First-principles data

## fluorinated α-Al2O3(0001), with 10.2 F per nm², reaction AlI* + F* + HI(g) → AlI2* + HF(g) at a top Al atom (originally bonded to 3 F and 3 O), in a rebuilt form of the surface, 1.37 nm² cell
r²SCAN+rVV10 results
remark: not checked against measurements; a state may be metastable; the surface has many rebuilt forms, and lower ones may exist
reaction energy of the ligand's uptake: 0.70 eV

## wurtzite AlN (P63mc), B on Al's site next to Ga on Al's site, charge 0, atom: Ga with 4 N at 1.92 to 1.99 Å, part of the defect
PBEsol ΔSCF on r²SCAN geometries results
remark: such values missed their lab check, which had only other elements
core-level Ga 2p binding-energy shift (relative to Ga on Al's site at charge 0): 0.00 eV

## solid Cr(C6H6FN)(CO)3 (C6H6FN has SMILES Nc1ccc(F)cc1), molecular crystal, orthorhombic, sp. gr. Pnma, 4 f.u. per unit cell
rev-vdW-DF2 results
mean Cr-C bond length: 2.110 Å
shortest intermolecular O-H contact: 2.15 Å
shortest intermolecular F-H contact: 2.49 Å
shortest intermolecular O-C contact: 3.10 Å
shortest intermolecular Cr-F contact: 3.96 Å

## interstitial Nb in a-SiCN:H with 39 at.% H, total charge +3, EF halfway between the band edges, sample mean over cells with the metal at each cell's lowest-energy site
DD-PBE0 on r²SCAN geometries results
remark: not checked against measurements; the glass is a bond-switching model; the glass settled further in some cells
solution energy (against a free Nb atom): -0.16 eV

## In-Ga-O in the amorphous phase (In:Ga at. ratio 2:1), In atom (bonded to 6 O at 2.12 to 2.63 Å), defect-free, melt-quenched sample 3
r2SCAN results
remark: such values missed their lab check, which had only other elements; a learned potential made the glass
quadrupole coupling C_Q of ¹¹⁵In: -194 MHz
field-gradient asymmetry η: 0.87

## the product complex of the gas-phase abstraction W(CH3)6 + NH2 → W(CH2)(CH3)5 + NH3, doublet
r²SCAN-D4//ωB97X-D3(BJ) results
remark: not checked against measurements
enthalpy at 298 K relative to the separated reactants: -76.7 kJ/mol

## intermediate of the gas-phase protolysis Pt(MeCp)(CH3)3 + HBr → Pt(MeCp)(CH3)2Br + CH4, multiplicity = 1, with the newly formed H-C bond, the pre-existing Pt-C bond and no other reacting bond
ωB97X-D3(BJ) results
H-C distance (bond that the reaction forms): 1.15 Å
H-C Mayer bond order (bond that the reaction forms): 0.72

## reaction in water in which HO₂⁻ oxidizes the Ge-H bond of Ge(SiH₃)₂(OH)-H (a molecular model of SiGe), with 3 more explicit water molecules and 1 mol dm⁻³ etchant, oxidation in more than one step, not the most favourable route found
ωB97M-V/C-PCM//B3LYP-D4 results
remark: this method missed its lab check; rough, as a constrained structure stands in for a saddle; probably too high, as this functional overestimates saddles with a long O-O bond; ωB97M-V's barriers for Ge and SiGe are far above those from measured etch rates
Gibbs energy barrier at 25 °C (largest rise from the reactants or any minimum reached first): 113.8 kJ/mol

## amorphous In-Ga-Zn oxide (In:Ga:Zn = 1:2:1), O atom (of a hydroxyl; neighbours Ga at 1.88 Å (which has 4 O), In at 2.11 Å (4 O); H at 1.005 Å; 1.0 Å from the defect) at interstitial H (charge +1; as a hydroxyl; nearest metals Ga at 2.4 Å, Ga at 2.5 Å, In at 2.6 Å, Ga at 2.7 Å and In at 3.0 Å)
r²SCAN with a full core hole results
remark: such values missed their lab check; a learned potential made the glass
shift of the onset of the O K-edge absorption (relative to the same atom without the defect): 2.00 eV
shift of the centroid of the O K-edge absorption (relative to the same atom without the defect): 1.25 eV

## rhombohedral Bi₂Te₃, Ni dopant on a Bi site
HSE06 results
remark: a further charge may be stable; this method missed its lab check
highest stable charge: 0.00 e

## reaction AlH(N(CH3)2)* → Al(N(CH3)2)* + H* on Al/Cu-terminated θ-CuAl2(101)
r²SCAN+rVV10//rev-vdW-DF2 results
remark: the same calculation in rev-vdW-DF2 missed its lab check
activation barrier from the adsorbed reactant: 0.59 eV

## amorphous Ta2O5 between TiN(001) electrodes with 5.2 more O per nm², O atom (bonded to 2 Ta at 1.90 to 2.05 Å with an angle of 130°; 1.8 Å from the defect's centre; 3.2 Å into the amorphous Ta2O5 from the electrode's outer plane) at an O vacancy (1.9 Å into the amorphous Ta2O5 from the electrode's outer plane) in a stack
r²SCAN ΔSCF results
remark: atoms' shifts narrowly missed their lab check; one small model of the interface; a lower structure may be missing; the shift's zero is unsure by a few tenths of an eV
core-level O 1s binding-energy shift (relative to the mean line 3 to 5.5 Å from the metal in the amorphous Ta2O5 without the defect): -0.25 eV